DFT results

Compound; Symmetry; System; Functional; Remark; Result
diffusion of the pair of substitutional Sb and a vacancy on Si sites along the coincidence interface of tetragonal MoSi2(110) with N-terminated TiN(111); -; 4:9 lattice match, 0.1° rotation, strains of 0.9% and 0.6% in TiN; DFT-r2SCAN; "this method missed its lab check; an idealized interface"; segregation energy from the same defect in bulk MoSi2 (negative if bound) -1.83 eV
MeOH adsorbed on AlN(0001), with OH on three in four of the top Al atoms and H2O on the rest; -; molecularly adsorbed at 1.00 per nm²; r2SCAN+rVV10; "the slab has an unscreened polarization field; the surface is metastable, as it has a lower form"; "deformation energy of the surface 0.57 eV; deformation energy of the adsorbate 0.09 eV; interaction energy of the deformed adsorbate and surface -1.46 eV; nonlocal dispersion term of the adsorption energy -0.15 eV; zero-point energy change on adsorption 0.06 eV; highest harmonic wavenumber of the adsorbate 3108 cm-1"
paratellurite (TeO2); -; O-site Se (Se_O), Δμi = 0 for all elements, relative to the elemental phases; r2SCAN with HSE06 band edges; not checked against measurements; "formation energy with Fermi level in mid gap 3.31 eV; most stable charge with Fermi level in mid gap 0.00 e"
amorphous In-Zn-O with In:Zn = 1:5; -; O atom (neighbours Zn at 1.84 Å (which has 4 O), Zn at 1.96 Å (4 O), Zn at 2.00 Å (5 O), In at 2.54 Å (5 O)), quenched, defect-free, sample ID 2, 1 eV broadening applied, energy calibrant: measured ZnO peak; r2SCAN with a full core hole; "such values missed their lab check; a learned potential made the glass"; "onset of the O K-edge absorption (where the cross-section reaches 0.25 Mb) 531.59 eV; centroid of the O K-edge absorption (over 528 to 548 eV) 538.62 eV; peak energy of the O K-edge absorption (1st of 4 peaks) 533.0 eV; peak energy of the O K-edge absorption (2nd of 4 peaks) 536.6 eV; peak energy of the O K-edge absorption (3rd of 4 peaks) 541.5 eV; peak energy of the O K-edge absorption (4th of 4 peaks) 546.7 eV"
wurtzite GaN; P63mc; B on Ga's site next to Ca on Ga's site, net spin 1 μB at charge 0 and 0 μB at charge -1; DFT-HSE06; -; "mass-weighted displacement ΔQ between the charge states (0/-1) 2.23 amu^½ Å; largest displacement of an atom between the charge states (0/-1) 0.24 Å"
CH3CH2CH2/ZrSi2(021) (c < a < b setting, Si-terminated); -; -; rev-vdW-DF2; this method missed its lab check; formation energy (against CH4(g) and H2(g)) 0.83 eV
B diffusion along the (10-12)[1-210] symmetric tilt grain boundary in hcp Ru; -; -; DFT-r2SCAN; this method missed its lab check; segregation energy from its most stable site in bulk Ru (negative if bound) -0.96 eV
freestanding HfO2 membrane with (001) faces and 6 cation layers, derived from the monoclinic P21/c polymorph; -; unpassivated slab, 2×1 in-plane supercell, 1 Mg in place of Hf and 1 missing O per 53 Å², dopants in the second cation plane; LDA on r2SCAN+rVV10 geometries; the same calculation in r2SCAN+rVV10 missed its lab check; segregation energy from the film's middle (negative if favorable) -1.080 eV per Mg
Al(CH3)2Cl adsorbed on Al/Sc-terminated Al3Sc(111) precovered with 7.7 Br per nm²; -; 1.16 nm² cell; RPBE//rev-vdW-DF2; "the same calculation in rev-vdW-DF2 missed its lab check on clean surfaces; an adsorbed state may be short-lived; it binds differently on the clean surface"; change in adsorption energy from the clean surface (positive if weaker) 0.76 eV
the aqueous oxidation of the Si-H bond of SiH2(GeH3)-H (a cluster model of SiGe) by H2O2 with F⁻; -; 3 further explicit waters, etchant at 1 mol/L, its parts already together, multistep oxidation; PBE0-D3(BJ)/SMD//B3LYP-D4; this method missed its lab check; "Gibbs energy barrier at 25 °C (largest rise from the reactants or any minimum reached first) 110.5 kJ/mol; log10 of the Eyring rate per bond in s⁻¹ (25 °C, 1 mol/L of preassociated etchant) -6.6"
polar orthorhombic (Pca21) HfO2 with Si on 3.12% of the cation sites and Ce on 3.12% of the cation sites; -; stress-free, one SQS (Hf30SiCeO64), homogeneous switching, polar layers become spacers and spacers become polar; HSE06 on r2SCAN+rVV10 geometries; "not checked against measurements; may be too low, as this method's own top may lie elsewhere; another path to the same state is lower"; switching barrier 22.9 meV per formula unit
a-InGaZnO4 (6.9 OH/nm²); -; "band of the skeletal bend at C bonded to three C and N (mixed with the rock of CH3 bonded to C; the 2nd highest in wavenumber of 3 such; one mode per cell) at the reacting site before the step O-SiH2(NHtBu)* + H2O → O-SiH2(OH)* + tBuNH2 (earlier: SiH2(NHtBu)2 binds at O-H and loses NHtBu as tBuNH2), lateral cell size 1.2 nm²"; DFT-PBEsol; "such values missed their lab check in r2SCAN+rVV10; one small patch, and a learned potential made the glass"; harmonic wavenumber 377 cm-1
surface step AlH(N(CH3)2)* → AlH* + N(CH3)2* on the Al/Ru-terminated RuAl(110) surface; -; -; optB88-vdW//rev-vdW-DF2; this method puts whole depositions too far uphill; reaction energy (each species adsorbed separately) 0.76 eV
wurtzite InN; -; In-site vanadium, defects of charge +2 at 1 × 10²⁰ cm⁻³, no scattering by free electrons or holes; r2SCAN + T-matrix and Boltzmann transport; "this method missed its lab check on dopants that give free carriers; the change in the bonds probably reaches beyond the atoms calculated"; "mean phonon-defect scattering rate from the mass change alone (0.5 THz) 0.0061 ns⁻¹; mean phonon-defect scattering rate from the mass change alone (1 THz) 0.095 ns⁻¹; mean phonon-defect scattering rate from the mass change alone (1.5 THz) 0.46 ns⁻¹; mean phonon-defect scattering rate from the mass change alone (2 THz) 1.5 ns⁻¹; mean phonon-defect scattering rate from the mass change alone (3 THz) 14 ns⁻¹; mean phonon-defect scattering rate from the mass change alone (4 THz) 36 ns⁻¹"
polar o-HfO2 with 12.5% of the cations replaced by La and 3.12% of the O sites left vacant as compensation; -; (001) film, εxx = εyy = +2%, single SQS cell (Hf28La4O62); DFT (LDA); "not checked against measurements; the polar phase is strongly distorted"; "lattice constant a 5.315 Å; lattice constant b 5.150 Å; lattice constant c 5.031 Å"
amorphous mixed oxide of indium, gallium and zinc in the atomic proportions 1:2:1; -; "Zn atom (bonded to 4 O; 2.49 Å from the defect) at interstitial H (charge -1; as a hydroxyl; nearest metals Zn at 2.5 Å, Zn at 2.5 Å, Ga at 2.6 Å, Ga at 2.6 Å and Ga at 2.9 Å)"; HSE06 on r2SCAN geometries; "such values missed their lab check; a learned potential made the glass; metals trap two of the electrons, and in HSE06 such forms are almost never as stable as charge +1; includes a lasting rearrangement of the glass; the sign means little, as η is near 1"; quadrupole coupling C_Q of ⁶⁷Zn 10.8 MHz